Computed values

GGA-PBE predicts that a (110)-oriented surface of B3 AlAs (22.3 Å film) has a mean distance to the nearest neighbour of 2.471 Å, a distance between the film's outermost nuclei of 20.72 Å and a shortest distance between two atoms of 2.445 Å.